Calculated properties

crystal  symmetry  functional  stiffness matrix element C44 [GPa]  isotropic Poisson ratio (VRH)  v_L (polycrystal) [km s⁻¹]  v_t (polycrystal) [km s⁻¹]  elastic-constant Debye temperature T_D [K]
Sr2AsCl  R-3m  SevenNet-l3i5 (machine-learned potential)  13.91  0.313  3.633  1.895  199.1